Formula & Space group & System & Method & Remark & Result \\
\hline
WMoS2Se2 & P-6m2 & +3% biaxial strain in the (0001) plane & PBE+D3(BJ) & - & strain-induced change in total energy 24.79 meV atom⁻¹; mean in-plane stress (negative in compression) 6.943 GPa \\
MoW$_{3}$S$_{6}$Te$_{2}$ & Pm, no. 6 & +1.5% biaxial strain in the (001) plane & PET-OMAD-S+D3(BJ) (machine-learned potential) & - & strain-induced change in total energy 6.192 meV atom⁻¹; mean in-plane stress (negative in compression) 3.545 GPa \\
cubic CsO$_{4}$Cl & - & +3.6% biaxial strain in the (111) plane & RPBE & - & strain-induced change in total energy 1.806 meV atom⁻¹; mean in-plane stress (negative in compression) 0.344 GPa \\
CaCdGeP2 & P63mc & -2% uniaxial strain along [11-20] & r²SCAN & - & strain-induced change in total energy 2.591 meV atom⁻¹; longitudinal stress in uniaxial tension (+) or compression (−) -1.789 GPa \\
3R-MoSSe & - & -1% biaxial strain in the (0001) plane & MACE-MPA-0+D3(BJ) (machine-learned potential) & - & strain-induced change in total energy 3.469 meV atom⁻¹; mean in-plane stress (negative in compression) -3.019 GPa \\
Sn$_{2}$Hf$_{2}$TeS$_{3}$Se$_{4}$ & - & nanosheet, -2% biaxial strain in its plane & PBE & - & strain-induced change in total energy 5.815 meV atom⁻¹; mean in-plane 2D stress (positive = tensile) -1.150 N/m \\
Sn2GeSi5 & Cm & -1% uniaxial strain along [100] & MACE-MPA-0 (machine-learned potential) & - & strain-induced change in total energy 0.679 meV atom⁻¹; longitudinal stress in uniaxial tension (+) or compression (−) -0.895 GPa \\
AlGaO$_{3}$ & R$\bar{3}$, no. 148 & +1.5% biaxial strain in the (0001) plane & MACE-MPA-0 (machine-learned potential) & - & strain-induced change in total energy 6.227 meV atom⁻¹; mean in-plane stress (negative in compression) 6.989 GPa \\
Al2InGaTeSe3 & - & sheet, +2% biaxial strain in its plane & LDA & - & strain-induced change in total energy 6.624 meV atom⁻¹; mean in-plane 2D stress (positive = tensile) 1.592 N/m \\
gamma-trisilicon tetranitride & - & +1% biaxial strain in the (001) plane, other dimensions held & PET-OMat-S (machine-learned potential) & - & strain-induced change in total energy 3.633 meV atom⁻¹; mean in-plane stress (negative in compression) 6.676 GPa \\
nevskite (BiSe) & P-3m1 & -4.5% biaxial strain in the (0001) plane & PBE+D3(BJ) & doubtful & strain-induced change in total energy 29.13 meV atom⁻¹ \\
Na$_{3}$VO$_{4}$ (trisodium orthovanadate) & I$\bar{4}$2m, no. 121 & +2.4% biaxial strain in the (001) plane & SevenNet-l3i5 (machine-learned potential) & - & strain-induced change in total energy 2.331 meV atom⁻¹; mean in-plane stress (negative in compression) 0.958 GPa \\
CdKSb & P4/nmm, no. 129 & +2% biaxial strain in the (001) plane & WC & doubtful & strain-induced change in total energy 4.209 meV atom⁻¹ \\
Sn$_{3}$GeSi$_{2}$N$_{8}$ & Pm, no. 6 & +1.5% uniaxial strain along [010] & PBE & - & strain-induced change in total energy 2.652 meV atom⁻¹; longitudinal stress in uniaxial tension (+) or compression (−) 4.193 GPa \\
PbGeCSi & P3m1, no. 156 & -2.4% biaxial strain in the (0001) plane & PBE & doubtful: it includes the strain energy of another functional's geometry & strain-induced change in total energy 40.79 meV atom⁻¹ \\
Ga$_{2}$Al$_{6}$P$_{7}$N & Cm, no. 8 & +1.5% shear strain between [001] and [010] & GFN1-xTB (tight binding) & - & strain-induced change in total energy 0.447 meV atom⁻¹; shear stress τ 0.467 GPa \\
stannite Cu2HgSiTe4 & I-42m & -3.6% biaxial strain in the (001) plane & MACE-MPA-0 (machine-learned potential) & - & strain-induced change in total energy 13.23 meV atom⁻¹; mean in-plane stress (negative in compression) -2.061 GPa \\
InGaAs2 & P3m1 & +0.75% biaxial strain in the (11-20) plane & PET-OMat-S+D3(BJ) (machine-learned potential) & - & strain-induced change in total energy 1.143 meV atom⁻¹; mean in-plane stress (negative in compression) 0.899 GPa \\
ordered W$_{0.5}$Mo$_{0.5}$S$_{2}$ & - & nanosheet, +2% biaxial strain in its plane & GFN1-xTB (tight binding) & - & strain-induced change in total energy 8.981 meV atom⁻¹; mean in-plane 2D stress (positive = tensile) 2.279 N/m \\
NbTiSr$_{2}$O$_{6}$ & P4/mmm, no. 123 & +3% uniaxial strain along [100] & SevenNet-0 (machine-learned potential) & - & strain-induced change in total energy 8.303 meV atom⁻¹; longitudinal stress in uniaxial tension (+) or compression (−) 6.711 GPa \\
ordered Mg$_{0.5}$Zn$_{0.5}$O & P3m1, no. 156 & +1.5% biaxial strain in the (0001) plane & PBEsol & - & strain-induced change in total energy 2.454 meV atom⁻¹; mean in-plane stress (negative in compression) 1.958 GPa \\
Ti$_{2}$BaSrO$_{6}$ & P4/mmm, no. 123 & -1% biaxial strain in the (001) plane & PET-OMat-S (machine-learned potential) & - & strain-induced change in total energy 2.648 meV atom⁻¹; mean in-plane stress (negative in compression) -3.428 GPa \\
IrTiO$_{4}$ & Cmmm, no. 65 & +1.5% uniaxial strain along [001], other dimensions held & MACE-MPA-0 (machine-learned potential) & - & strain-induced change in total energy 2.879 meV atom⁻¹; longitudinal stress in uniaxial tension (+) or compression (−) 5.501 GPa \\
TiNbVN3 & P3m1 & +1.6% biaxial strain in the (11-20) plane & CHGNet 0.3.0 (machine-learned potential) & - & strain-induced change in total energy 6.073 meV atom⁻¹; mean in-plane stress (negative in compression) 5.940 GPa \\
Ti$_{2}$Zr$_{2}$HfN$_{5}$ & C2/m, no. 12 & +1% biaxial strain in the (001) plane & SevenNet-0 (machine-learned potential) & - & strain-induced change in total energy 3.183 meV atom⁻¹; mean in-plane stress (negative in compression) 4.495 GPa \\
AlPtMo$_{6}$ & Pm$\bar{3}$, no. 200 & +2.25% uniaxial strain along [111] & EAM (force field) & - & strain-induced change in total energy 6.002 meV atom⁻¹; longitudinal stress in uniaxial tension (+) or compression (−) 5.340 GPa \\
CdZnS2 & P-4m2 & +1% biaxial strain in the (110) plane & Stillinger-Weber (force field) & - & strain-induced change in total energy 1.409 meV atom⁻¹; mean in-plane stress (negative in compression) 1.006 GPa \\
MgZn3O4 & Pmm2 & -0.8% uniaxial strain along [100] & rigid-ion Morse (force field) & - & strain-induced change in total energy 0.231 meV atom⁻¹; longitudinal stress in uniaxial tension (+) or compression (−) -0.796 GPa \\
Sn$_{2}$Ge$_{3}$SiN$_{8}$ & Pm, no. 6 & +2% biaxial strain in the (001) plane & PET-MAD-S 1.6 (machine-learned potential) & - & strain-induced change in total energy 8.938 meV atom⁻¹; mean in-plane stress (negative in compression) 5.311 GPa \\
Cd$_{6}$Se$_{5}$Te & R3, no. 146 & +3% uniaxial strain along [0001] & bond-order (force field) & - & strain-induced change in total energy 4.678 meV atom⁻¹; longitudinal stress in uniaxial tension (+) or compression (−) 1.853 GPa \\
InYN$_{2}$ & Cm, no. 8 & +2.4% biaxial strain in the (010) plane & PBEsol & doubtful & strain-induced change in total energy 15.79 meV atom⁻¹ \\
orthorhombic caustic soda & - & -3% uniaxial strain along [010] & PBE & - & strain-induced change in total energy 1.025 meV atom⁻¹; longitudinal stress in uniaxial tension (+) or compression (−) -0.696 GPa \\